Relaxed structures from a DFT study of an adlayer of dmap on Al-terminated Ni2Al3(10-11)

They can include metastable forms and reference structures, such as a clean host or a free molecule. Learned potentials proposed many of the starting structures, and made any amorphous part.

A slab (Al60C20H48N4Ni30O4), relaxed in rev-vdW-DF2 with the first 50 atoms held:
166
Lattice="11.7163 0 0 -5.5533 10.3166 0 0 0 30" pbc="T T F"
Al 5.361 1.13 6
Al 1.908 3.193 6
Al -1.546 5.256 6
Al 6.716 7.32 6
Al 3.262 9.383 6
Al 2.685 0.572 6.107
Al 8.154 1.882 6.054
Al -0.769 2.635 6.107
Al 4.7 3.946 6.054
Al 7.493 4.698 6.107
Al 1.246 6.009 6.054
Al 4.039 6.762 6.107
Al -2.208 8.072 6.054
Al 0.585 8.825 6.107
Al 6.055 10.136 6.054
Ni 9.837 0.777 7.418
Ni 6.383 2.841 7.418
Ni 2.929 4.904 7.418
Ni -0.524 6.967 7.418
Ni -3.978 9.031 7.418
Ni 7.162 0.221 7.528
Ni 3.708 2.284 7.528
Ni 0.254 4.348 7.528
Ni -3.2 6.411 7.528
Ni 5.063 8.474 7.528
Al 2.598 0.427 8.839
Al -0.856 2.49 8.839
Al 7.407 4.553 8.839
Al 3.953 6.617 8.839
Al 0.499 8.68 8.839
Al 5.391 1.179 8.892
Al 8.184 1.932 8.946
Al 1.937 3.243 8.892
Al 4.73 3.995 8.946
Al -1.517 5.306 8.892
Al 1.276 6.059 8.946
Al 6.746 7.369 8.892
Al -2.178 8.122 8.946
Al 3.292 9.433 8.892
Al 6.085 10.185 8.946
Ni 7.074 0.074 10.257
Ni 3.62 2.138 10.257
Ni 0.166 4.201 10.257
Ni -3.287 6.264 10.257
Ni 4.975 8.328 10.257
Ni 0.945 1.582 10.366
Ni 9.207 3.645 10.366
Ni 5.753 5.708 10.366
Ni 2.299 7.771 10.366
Ni -1.155 9.835 10.366
Al 8.117 1.793 11.617
Al 2.612 0.448 11.697
Al 5.45 1.225 11.73
Al -0.84 2.506 11.677
Al 4.644 3.854 11.695
Al 7.424 4.583 11.68
Al 3.938 6.594 11.695
Al 6.772 7.439 11.719
Al -2.265 7.993 11.706
Al 0.475 8.653 11.69
Al 5.995 10.028 11.684
Al 1.98 3.279 11.807
Al -1.501 5.371 11.795
Al 1.172 5.885 11.755
Al 3.301 9.462 11.75
Ni 0.829 1.427 13.114
Ni 9.131 3.486 13.095
Ni 9.906 0.815 13.228
Ni 5.684 5.525 13.172
Ni 2.19 7.6 13.163
Ni -1.289 9.685 13.231
Ni 6.486 2.995 13.256
Ni -3.926 9.193 13.308
Ni 2.952 5.008 13.43
Ni -0.447 7.041 13.411
Al 8.018 1.616 14.35
Al 6.748 7.346 14.328
Al 2.672 0.739 14.449
Al 5.337 1.214 14.359
Al -0.804 2.586 14.416
Al 7.681 4.835 14.433
Al 4.145 6.903 14.37
Al 0.674 9.002 14.369
Al 3.291 9.363 14.423
Al 1.707 3.297 14.525
Al -1.338 5.116 14.517
Al 4.669 3.83 14.595
Al -2.351 7.87 14.586
Al 5.964 10.027 14.69
Al 1.285 6.089 14.912
O 2.344 2.007 15.853
O 8.975 4.923 15.896
O 6.081 10.305 16.43
H -1.593 9.919 16.644
O 1.163 6.28 16.684
N 4.807 3.985 16.754
H 6.01 5.723 16.753
H 4.267 6.034 16.774
N -2.311 7.943 16.759
H -0.331 8.68 16.813
H 6.858 3.534 16.922
H 2.734 4.277 16.932
H -3.902 9.332 16.901
H 3.973 1.529 17.012
H 5.813 2.118 17.029
H -0.877 6.416 17.038
H 7.318 7.658 17.003
C 3.068 2.158 17.09
C -1.333 8.978 17.143
H 9.247 1.182 17.154
C 5.056 5.38 17.174
C -2.822 5.486 17.218
C 5.905 3.171 17.325
C 3.494 3.593 17.347
C -3.61 8.358 17.308
H -0.99 2.144 17.391
H 7.852 5.804 17.383
C -1.888 6.67 17.402
H 5.166 8.227 17.472
H 3.659 9.135 17.597
C 11.012 0.035 17.685
H 1.661 8.613 17.688
C 10.151 1.289 17.78
H 2.809 6.312 17.949
C 1.715 6.463 17.969
C 4.679 9.055 18.011
H 1.951 0.605 18.08
H 8.645 3.52 18.098
C 2.214 1.654 18.24
H -1.415 4.151 18.183
H -1.333 9.123 18.24
H 1.28 2.232 18.302
C 9.241 4.426 18.256
H 0.81 4.542 18.33
H 5.064 5.454 18.278
H 5.906 3.259 18.428
H 3.537 3.781 18.436
H -3.547 8.399 18.411
H 0.091 0.116 18.457
H -1.808 6.872 18.49
C 1.46 7.88 18.484
H 9.841 1.516 18.81
H 0.421 7.993 18.817
C 1.115 5.41 18.938
H 2.755 1.748 19.194
H 9.046 4.802 19.274
H 6.19 7.321 19.346
H 2.115 8.104 19.333
H 0.182 5.831 19.387
N 4.58 8.665 19.424
H 3.069 10.06 19.854
N 1.999 4.91 19.997
C 5.799 8.123 19.991
H 6.607 8.877 20.132
H 3.272 6.593 20.175
H 0.79 3.206 20.259
C 3.979 9.646 20.31
H 10.208 0.177 20.561
C 2.634 5.949 20.797
C 1.254 4.003 20.857
H 5.579 7.691 20.981
H 1.893 6.595 21.326
H 3.701 9.158 21.26
H 0.442 4.526 21.415
H 1.93 3.54 21.592
H 3.265 5.47 21.561

A slab (Al60C20H48N4Ni30O4), relaxed in rev-vdW-DF2 with the first 50 atoms held:
166
Lattice="11.7163 0 0 -5.5533 10.3166 0 0 0 30" pbc="T T F"
Al 5.361 1.13 6
Al 1.908 3.193 6
Al -1.546 5.256 6
Al 6.716 7.32 6
Al 3.262 9.383 6
Al 2.685 0.572 6.107
Al 8.154 1.882 6.054
Al -0.769 2.635 6.107
Al 4.7 3.946 6.054
Al 7.493 4.698 6.107
Al 1.246 6.009 6.054
Al 4.039 6.762 6.107
Al -2.208 8.072 6.054
Al 0.585 8.825 6.107
Al 6.055 10.136 6.054
Ni 9.837 0.777 7.418
Ni 6.383 2.841 7.418
Ni 2.929 4.904 7.418
Ni -0.524 6.967 7.418
Ni -3.978 9.031 7.418
Ni 7.162 0.221 7.528
Ni 3.708 2.284 7.528
Ni 0.254 4.348 7.528
Ni -3.2 6.411 7.528
Ni 5.063 8.474 7.528
Al 2.598 0.427 8.839
Al -0.856 2.49 8.839
Al 7.407 4.553 8.839
Al 3.953 6.617 8.839
Al 0.499 8.68 8.839
Al 5.391 1.179 8.892
Al 8.184 1.932 8.946
Al 1.937 3.243 8.892
Al 4.73 3.995 8.946
Al -1.517 5.306 8.892
Al 1.276 6.059 8.946
Al 6.746 7.369 8.892
Al -2.178 8.122 8.946
Al 3.292 9.433 8.892
Al 6.085 10.185 8.946
Ni 7.074 0.074 10.257
Ni 3.62 2.138 10.257
Ni 0.166 4.201 10.257
Ni -3.287 6.264 10.257
Ni 4.975 8.328 10.257
Ni 0.945 1.582 10.366
Ni 9.207 3.645 10.366
Ni 5.753 5.708 10.366
Ni 2.299 7.771 10.366
Ni -1.155 9.835 10.366
Al 2.601 0.407 11.655
Al 5.407 1.25 11.725
Al 8.09 1.779 11.721
Al -0.85 2.501 11.685
Al 1.979 3.31 11.745
Al 4.657 3.866 11.712
Al 7.405 4.569 11.71
Al 1.174 5.917 11.715
Al 3.986 6.628 11.726
Al 6.794 7.452 11.679
Al -2.247 7.983 11.678
Al 0.515 8.722 11.745
Al 3.338 9.491 11.72
Al 5.985 10.047 11.711
Al -1.508 5.367 11.757
Ni 0.867 1.447 13.121
Ni 9.121 3.499 13.139
Ni 2.218 7.63 13.096
Ni -1.247 9.62 13.221
Ni 9.9 0.888 13.319
Ni 6.495 2.936 13.345
Ni 5.647 5.49 13.276
Ni -0.495 7.061 13.296
Ni -3.937 9.21 13.273
Ni 3.011 5.027 13.391
Al 2.855 0.827 14.308
Al 5.574 0.977 14.313
Al 6.635 7.424 14.27
Al -0.732 2.661 14.414
Al 1.793 3.314 14.392
Al -1.365 5.188 14.433
Al 3.256 9.436 14.352
Al 7.64 4.855 14.454
Al 4.082 6.9 14.467
Al 4.589 3.606 14.631
Al -2.412 7.906 14.552
Al 0.661 8.723 14.642
Al 1.227 6.068 14.695
Al 6.048 10.148 14.746
Al 8.151 1.85 14.773
O -2.676 5.178 15.832
O 1.009 7.431 16.133
O 0.347 0.184 16.425
O 8.033 1.976 16.565
H 5.558 1.539 16.668
H 7.249 6.775 16.767
N -2.68 7.908 16.78
H 7.028 8.541 16.843
H 3.192 2.003 16.944
N 4.716 3.465 16.864
H -1.205 9.424 16.946
H -2.903 10.001 16.867
H 7.291 3.849 16.987
H -0.838 6.937 16.962
H 2.879 7.637 17.042
H 1.524 9.82 17.01
H 2.611 3.682 17.058
H 5.879 5.236 17.084
H -0.397 4.593 17.223
C -2.384 5.444 17.216
H 4.126 5.455 17.235
C -4.079 7.705 17.202
C 5.703 2.424 17.315
C 7.205 2.803 17.343
C 1.805 7.696 17.327
C -2.234 9.23 17.277
C 3.409 2.992 17.368
C -1.844 6.856 17.396
H 4.485 9.425 17.391
H 0.261 2.423 17.487
H -1.706 3.425 17.48
C 4.963 4.788 17.486
C -1.365 4.439 17.723
C 0.052 0.298 17.797
H 8.396 5.325 17.786
H 1.583 5.62 17.758
C 1.501 9.095 17.841
H 9.629 0.751 17.901
C 4.757 10.224 18.106
C 0.453 1.694 18.286
H 5.394 2.12 18.334
C 1.486 6.566 18.321
H 7.587 7.639 18.305
H 0.513 9.134 18.327
H -4.866 9.89 18.347
H -2.277 9.259 18.384
H 1.526 1.722 18.523
H 3.444 2.928 18.471
H -1.774 7.052 18.486
H 5.03 4.704 18.586
H 0.419 6.652 18.618
H 2.267 9.418 18.559
C 7.649 2.738 18.811
H -1.217 4.527 18.812
H 8.711 2.975 18.928
H 5.03 7.74 18.927
H 7.48 1.717 19.192
H -0.095 2.002 19.186
H 7.062 3.436 19.43
H 2.217 4.334 19.415
N 2.315 6.439 19.524
N 4.489 9.699 19.451
C 5.173 8.454 19.752
H 6.265 8.578 19.935
C 2.052 5.14 20.138
H 2.388 8.455 20.187
H 9.636 1.261 20.296
H 1.003 5.054 20.508
C 2.036 7.473 20.519
C 10.141 0.32 20.554
H 4.743 8.008 20.662
H 0.946 7.535 20.752
H 11.188 0.557 20.853
H 2.726 4.99 20.994
H 4.088 10.209 21.441
H 2.562 7.221 21.451

A slab (Al60C20H48N4Ni30O4), relaxed in rev-vdW-DF2 with the first 50 atoms held:
166
Lattice="11.7163 0 0 -5.5533 10.3166 0 0 0 30" pbc="T T F"
Al 5.361 1.13 6
Al 1.908 3.193 6
Al -1.546 5.256 6
Al 6.716 7.32 6
Al 3.262 9.383 6
Al 2.685 0.572 6.107
Al 8.154 1.882 6.054
Al -0.769 2.635 6.107
Al 4.7 3.946 6.054
Al 7.493 4.698 6.107
Al 1.246 6.009 6.054
Al 4.039 6.762 6.107
Al -2.208 8.072 6.054
Al 0.585 8.825 6.107
Al 6.055 10.136 6.054
Ni 9.837 0.777 7.418
Ni 6.383 2.841 7.418
Ni 2.929 4.904 7.418
Ni -0.524 6.967 7.418
Ni -3.978 9.031 7.418
Ni 7.162 0.221 7.528
Ni 3.708 2.284 7.528
Ni 0.254 4.348 7.528
Ni -3.2 6.411 7.528
Ni 5.063 8.474 7.528
Al 2.598 0.427 8.839
Al -0.856 2.49 8.839
Al 7.407 4.553 8.839
Al 3.953 6.617 8.839
Al 0.499 8.68 8.839
Al 5.391 1.179 8.892
Al 8.184 1.932 8.946
Al 1.937 3.243 8.892
Al 4.73 3.995 8.946
Al -1.517 5.306 8.892
Al 1.276 6.059 8.946
Al 6.746 7.369 8.892
Al -2.178 8.122 8.946
Al 3.292 9.433 8.892
Al 6.085 10.185 8.946
Ni 7.074 0.074 10.257
Ni 3.62 2.138 10.257
Ni 0.166 4.201 10.257
Ni -3.287 6.264 10.257
Ni 4.975 8.328 10.257
Ni 0.945 1.582 10.366
Ni 9.207 3.645 10.366
Ni 5.753 5.708 10.366
Ni 2.299 7.771 10.366
Ni -1.155 9.835 10.366
Al 8.108 1.782 11.631
Al 2.604 0.45 11.694
Al -0.818 2.52 11.716
Al 1.995 3.305 11.723
Al 4.65 3.854 11.692
Al 7.412 4.551 11.676
Al 1.164 5.899 11.741
Al 3.939 6.602 11.679
Al 6.775 7.445 11.713
Al -2.264 7.992 11.696
Al 0.484 8.662 11.686
Al 6.003 10.039 11.691
Al 5.424 1.23 11.759
Al -1.509 5.37 11.784
Al 3.309 9.463 11.75
Ni 9.124 3.472 13.086
Ni 5.701 5.557 13.13
Ni 9.907 0.804 13.245
Ni 0.831 1.424 13.198
Ni 2.195 7.616 13.152
Ni -1.285 9.712 13.197
Ni 6.425 2.964 13.321
Ni -3.92 9.168 13.302
Ni 2.972 5.049 13.401
Ni -0.442 7.037 13.38
Al 1.564 3.435 14.315
Al 6.781 7.321 14.334
Al 2.655 0.674 14.437
Al 8.034 1.655 14.381
Al 7.717 4.847 14.41
Al 4.176 6.96 14.353
Al 0.632 8.968 14.378
Al 3.24 9.387 14.433
Al 5.344 1.17 14.452
Al -0.859 2.534 14.505
Al -1.29 5.087 14.485
Al 4.705 3.962 14.584
Al -2.324 7.837 14.571
Al 5.94 9.955 14.7
Al 1.304 6.136 14.892
O 3.778 1.433 15.774
O 9.016 4.877 15.875
O 6.108 10.199 16.444
H -1.479 9.792 16.63
N 4.989 3.945 16.726
O 1.192 6.382 16.651
H 7.077 3.676 16.797
H 2.899 3.874 16.834
H 6.022 5.783 16.768
H 4.261 5.928 16.818
N -2.253 7.836 16.759
H -0.259 8.507 16.849
H -3.892 9.178 16.846
H 6.173 2.169 16.889
H -0.822 6.32 17.044
H 7.396 7.499 17.042
C -1.257 8.855 17.143
H 1.461 1.875 17.153
C 3.629 1.869 17.155
C 6.178 3.216 17.218
C 5.111 5.341 17.192
C -2.754 5.383 17.218
H 9.325 1.066 17.299
C 3.757 3.371 17.314
C -3.555 8.242 17.302
H 7.92 5.674 17.43
C -1.833 6.569 17.407
H -0.904 2.021 17.486
H 5.271 8.104 17.512
H 3.762 9.006 17.648
H 4.433 1.37 17.726
C 2.295 1.466 17.745
C 5.554 10.227 17.73
H 2.189 0.381 17.778
C 10.254 1.162 17.888
H 2.854 6.267 17.887
C 1.763 6.415 17.939
H 1.722 8.582 17.875
H 8.778 3.384 18.047
H -1.292 4.04 18.078
H 0.898 4.45 18.105
C 4.782 8.925 18.06
C 9.365 4.295 18.207
H -1.273 9.009 18.24
H 6.214 3.263 18.323
H 5.13 5.379 18.297
H 3.713 3.61 18.394
H -3.486 8.34 18.401
H -1.754 6.774 18.495
H -5.323 10.296 18.461
C 1.514 7.776 18.595
H 2.228 1.848 18.775
C 1.172 5.267 18.795
H 9.991 1.376 18.934
H 0.472 7.862 18.929
H 9.209 4.636 19.244
H 0.225 5.628 19.261
H 6.313 7.197 19.383
H 2.163 7.914 19.465
N 4.686 8.52 19.468
N 2.044 4.686 19.825
H 0.788 3 19.942
H 3.162 9.899 19.907
C 5.908 7.985 20.035
H 3.341 6.33 20.139
H 6.707 8.746 20.192
C 4.068 9.48 20.367
H 10.29 0.009 20.644
C 1.277 3.727 20.607
C 2.687 5.651 20.705
H 5.687 7.537 21.019
H 0.479 4.22 21.211
H 1.941 3.184 21.297
H 1.954 6.267 21.279
H 3.779 8.972 21.302
H 3.307 5.105 21.434

A slab (Al60C25H60N5Ni30O5), relaxed in rev-vdW-DF2 with the first 50 atoms held:
185
Lattice="11.7163 0 0 -5.5533 10.3166 0 0 0 30" pbc="T T F"
Al 5.361 1.13 6
Al 1.908 3.193 6
Al -1.546 5.256 6
Al 6.716 7.32 6
Al 3.262 9.383 6
Al 2.685 0.572 6.107
Al 8.154 1.882 6.054
Al -0.769 2.635 6.107
Al 4.7 3.946 6.054
Al 7.493 4.698 6.107
Al 1.246 6.009 6.054
Al 4.039 6.762 6.107
Al -2.208 8.072 6.054
Al 0.585 8.825 6.107
Al 6.055 10.136 6.054
Ni 9.837 0.777 7.418
Ni 6.383 2.841 7.418
Ni 2.929 4.904 7.418
Ni -0.524 6.967 7.418
Ni -3.978 9.031 7.418
Ni 7.162 0.221 7.528
Ni 3.708 2.284 7.528
Ni 0.254 4.348 7.528
Ni -3.2 6.411 7.528
Ni 5.063 8.474 7.528
Al 2.598 0.427 8.839
Al -0.856 2.49 8.839
Al 7.407 4.553 8.839
Al 3.953 6.617 8.839
Al 0.499 8.68 8.839
Al 5.391 1.179 8.892
Al 8.184 1.932 8.946
Al 1.937 3.243 8.892
Al 4.73 3.995 8.946
Al -1.517 5.306 8.892
Al 1.276 6.059 8.946
Al 6.746 7.369 8.892
Al -2.178 8.122 8.946
Al 3.292 9.433 8.892
Al 6.085 10.185 8.946
Ni 7.074 0.074 10.257
Ni 3.62 2.138 10.257
Ni 0.166 4.201 10.257
Ni -3.287 6.264 10.257
Ni 4.975 8.328 10.257
Ni 0.945 1.582 10.366
Ni 9.207 3.645 10.366
Ni 5.753 5.708 10.366
Ni 2.299 7.771 10.366
Ni -1.155 9.835 10.366
Al 8.109 1.814 11.635
Al 1.21 5.952 11.617
Al -2.234 8.016 11.599
Al 1.958 3.32 11.686
Al 4.649 3.849 11.665
Al 7.434 4.58 11.749
Al -1.474 5.37 11.692
Al 6.804 7.436 11.668
Al 6.014 10.058 11.693
Al 2.654 0.523 11.804
Al 5.412 1.228 11.773
Al -0.814 2.538 11.785
Al 3.986 6.696 11.75
Al 0.547 8.745 11.775
Al 3.327 9.49 11.763
Ni 2.98 4.992 13.136
Ni 5.645 5.546 13.133
Ni 9.067 3.407 13.246
Ni -0.452 7.043 13.184
Ni -3.917 9.122 13.165
Ni -1.279 9.621 13.243
Ni 9.947 0.825 13.313
Ni 0.859 1.383 13.298
Ni 6.367 2.939 13.309
Ni 2.188 7.572 13.3
Al 7.901 1.437 14.323
Al 1.964 3.159 14.306
Al -1.518 5.203 14.308
Al 1.075 5.67 14.347
Al 6.596 7.372 14.262
Al -2.438 7.676 14.279
Al 3.443 9.246 14.423
Al 5.258 1.128 14.464
Al 4.57 3.958 14.619
Al 7.472 4.709 14.585
Al -0.857 2.602 14.678
Al 4.003 6.596 14.671
Al 0.544 8.766 14.677
Al 6.108 9.95 14.671
Al 2.607 0.375 14.843
O 4.088 0.989 15.945
O 4.218 5.299 16.068
O -4.26 10.234 16.198
O 7.474 4.678 16.376
O 0.341 8.848 16.417
H 8.17 2.409 16.602
H -2.201 4.929 16.61
H -3.007 7.652 16.648
H 2.605 3.188 16.74
H 9.375 0.505 16.836
H 4.956 2.671 16.786
N 10.257 2.427 16.887
H -2.03 9.126 16.94
H 11.15 0.514 17.048
H 1.068 6.306 16.963
C 4.255 1.863 17.096
C 8.635 4.45 17.12
H 6.361 6.585 17.077
C 8.906 2.943 17.232
H -0.682 6.526 17.205
C 10.219 1.012 17.323
H 4.858 7.549 17.293
C -2.879 8.529 17.309
H 6.68 8.704 17.34
H -0.4 4.198 17.382
C -4.153 9.36 17.373
C 2.941 2.463 17.501
H 0.544 2.703 17.47
C 4.592 5.423 17.472
H 2.191 1.675 17.559
C 5.427 6.673 17.649
C 0.309 6.758 17.625
C -0.435 3.143 17.676
H 5.186 4.529 17.727
C 0.485 8.268 17.677
H 2.64 8.376 17.659
H 5.931 0.765 17.836
H 2.51 5.003 17.808
C 4.959 1.099 18.228
H 1.832 9.842 18.24
H 8.722 2.624 18.275
H -2.599 8.151 18.303
H -0.326 8.662 18.323
C 1.809 8.731 18.3
H 10.084 0.956 18.42
C 3.334 5.476 18.357
H 8.335 6.154 18.414
H 4.385 0.184 18.464
H 0.833 0.803 18.511
H 3.05 2.988 18.46
C 8.506 5.078 18.507
H 3.042 6.528 18.531
H 0.404 6.293 18.618
H 5.665 6.845 18.707
C -4.245 10.152 18.703
H -0.657 3.065 18.759
H 7.651 4.632 19.04
H 2.33 0.048 19.083
H 7.206 2.068 19.13
H -2.3 4.918 19.109
N 5.144 1.93 19.421
H 4.107 8.713 19.534
N 3.455 4.766 19.638
H 7.477 7.567 19.583
H 1.41 4.304 19.717
N 2.051 8.268 19.667
N -5.051 9.509 19.747
C 6.491 1.968 19.953
H 5.506 5.066 19.994
H 3.156 1.825 20.128
C 3.25 8.887 20.203
H 0.081 7.774 20.266
C -4.399 8.346 20.335
H 3.145 9.989 20.331
H -0.341 1.019 20.377
C 2.188 4.759 20.352
H 6.77 1.065 20.539
C 4.185 1.669 20.477
C 4.537 5.23 20.486
H 6.606 2.841 20.618
H 1.843 5.774 20.64
C 0.928 8.4 20.583
H 0.558 9.441 20.694
C 0.198 0.156 20.798
H 4.456 6.308 20.757
H -3.411 8.6 20.79
H 4.261 0.63 20.876
H 6.674 7.926 21.123
H 3.488 8.454 21.188
H 1.111 0.536 21.311
H 4.361 2.362 21.313
H 2.285 4.149 21.265
H 4.536 4.65 21.422
H 1.244 8.051 21.578
H 5.718 10.001 21.557

A slab (Al60C25H60N5Ni30O5), relaxed in rev-vdW-DF2 with the first 50 atoms held:
185
Lattice="11.7163 0 0 -5.5533 10.3166 0 0 0 30" pbc="T T F"
Al 5.361 1.13 6
Al 1.908 3.193 6
Al -1.546 5.256 6
Al 6.716 7.32 6
Al 3.262 9.383 6
Al 2.685 0.572 6.107
Al 8.154 1.882 6.054
Al -0.769 2.635 6.107
Al 4.7 3.946 6.054
Al 7.493 4.698 6.107
Al 1.246 6.009 6.054
Al 4.039 6.762 6.107
Al -2.208 8.072 6.054
Al 0.585 8.825 6.107
Al 6.055 10.136 6.054
Ni 9.837 0.777 7.418
Ni 6.383 2.841 7.418
Ni 2.929 4.904 7.418
Ni -0.524 6.967 7.418
Ni -3.978 9.031 7.418
Ni 7.162 0.221 7.528
Ni 3.708 2.284 7.528
Ni 0.254 4.348 7.528
Ni -3.2 6.411 7.528
Ni 5.063 8.474 7.528
Al 2.598 0.427 8.839
Al -0.856 2.49 8.839
Al 7.407 4.553 8.839
Al 3.953 6.617 8.839
Al 0.499 8.68 8.839
Al 5.391 1.179 8.892
Al 8.184 1.932 8.946
Al 1.937 3.243 8.892
Al 4.73 3.995 8.946
Al -1.517 5.306 8.892
Al 1.276 6.059 8.946
Al 6.746 7.369 8.892
Al -2.178 8.122 8.946
Al 3.292 9.433 8.892
Al 6.085 10.185 8.946
Ni 7.074 0.074 10.257
Ni 3.62 2.138 10.257
Ni 0.166 4.201 10.257
Ni -3.287 6.264 10.257
Ni 4.975 8.328 10.257
Ni 0.945 1.582 10.366
Ni 9.207 3.645 10.366
Ni 5.753 5.708 10.366
Ni 2.299 7.771 10.366
Ni -1.155 9.835 10.366
Al 3.936 6.606 11.64
Al 8.096 1.768 11.726
Al -0.84 2.501 11.712
Al 1.976 3.33 11.69
Al 4.645 3.843 11.701
Al 7.396 4.518 11.659
Al -1.496 5.366 11.729
Al 1.168 5.926 11.715
Al 6.786 7.431 11.723
Al -2.265 7.978 11.715
Al 0.487 8.698 11.704
Al 6.028 10.046 11.707
Al 2.656 0.497 11.773
Al 5.423 1.226 11.756
Al 3.341 9.482 11.77
Ni 5.677 5.59 13.101
Ni 2.203 7.643 13.143
Ni 0.904 1.429 13.173
Ni 9.106 3.455 13.161
Ni -3.874 9.121 13.239
Ni -1.311 9.668 13.242
Ni 3.004 5.062 13.296
Ni -0.467 7.091 13.321
Ni 9.909 0.897 13.368
Ni 6.414 2.94 13.354
Al 1.905 3.283 14.298
Al 7.602 4.84 14.323
Al 4.171 6.988 14.303
Al 5.266 1.168 14.405
Al -0.688 2.731 14.44
Al -1.461 5.236 14.357
Al 6.813 7.334 14.369
Al 0.643 8.977 14.422
Al 3.248 9.441 14.454
Al 4.71 4.038 14.636
Al 6.015 9.965 14.615
Al 8.057 1.795 14.743
Al 1.199 5.995 14.68
Al 2.519 0.486 14.813
Al -2.214 7.938 14.84
O 3.974 1.321 15.803
O 1.106 0.012 16.029
O 1.42 5.973 16.41
O 7.836 1.858 16.505
O -2.093 8.144 16.62
N 4.872 4.303 16.745
H -2.854 5.586 16.741
H 6.741 5.246 16.838
H 3.23 5.664 16.803
H 4.873 6.416 16.793
H 5.639 1.776 16.918
H 6.832 3.453 16.934
C 4.545 1.792 17.074
H 9.969 3.21 17.13
H -0.128 1.986 17.248
H 1.612 2.223 17.233
H 3.052 3.362 17.167
C 6.265 4.34 17.241
C 4.261 5.581 17.173
H 1.53 8.557 17.228
C 4.112 3.211 17.417
H 6.043 8.669 17.399
C 0.996 0.175 17.463
H 9.271 0.754 17.49
H -0.11 6.818 17.497
C 0.943 6.517 17.617
C 8.603 1.617 17.668
C 0.807 1.658 17.717
C -2.571 6 17.72
C -2.742 7.506 17.725
H -3.829 7.722 17.667
H -1.247 10.127 17.837
H 5.057 10.08 17.82
H -1.543 5.697 17.941
H -3.616 10.119 17.886
C 9.422 2.846 18.015
C 1.7 7.783 17.997
C 6.041 9.597 17.999
H 2.786 7.627 18.074
C 4.224 0.84 18.203
H 8.754 3.65 18.338
H 6.254 4.419 18.346
H 4.263 5.623 18.278
H 0.234 4.644 18.367
H 7.144 0.296 18.517
H 4.219 3.357 18.511
H 1.978 4.838 18.514
H 8.503 5.554 18.488
H 3.218 1.009 18.606
C 1.014 5.369 18.651
C 7.64 1.234 18.811
H 0.779 1.934 18.779
H 10.143 2.645 18.819
H 6.851 2.016 18.868
H -1.107 8.268 18.872
H 4.933 0.983 19.031
C -2.178 8.087 19.049
H 1.32 8.161 18.957
H 5.151 7.416 19.091
H -2.653 9.066 19.27
N 6.199 9.202 19.399
H 4.126 8.753 19.698
C 5.131 8.286 19.764
H 7.449 6.655 19.91
N 8.261 1.05 20.131
N 0.835 5.742 20.055
H 1.051 0.541 20.238
H 2.711 6.691 20.203
N -2.254 7.215 20.224
H 10.967 0.684 20.289
H -0.985 4.74 20.326
H 8.803 3.084 20.419
H 2.073 9.368 20.354
C -5.442 10.3 20.358
C 2.107 5.942 20.731
C -3.601 6.979 20.72
H 0.461 3.75 20.767
C 0.018 4.775 20.773
H 2.707 5.001 20.794
H 5.279 7.929 20.795
C 7.598 0.003 20.899
C 8.272 2.273 20.928
H -0.389 7.83 20.961
H 6.533 0.243 21.125
H 7.238 2.628 21.154
H -4.053 7.887 21.175
C -1.436 7.771 21.291
H 6.283 9.873 21.372
H 8.147 6.187 21.487
H -1.781 8.787 21.602
H -0.087 5.086 21.823
H 1.934 6.304 21.757
H 8.781 2.082 21.885
H 2.567 10.18 21.858
H -1.486 7.118 22.176
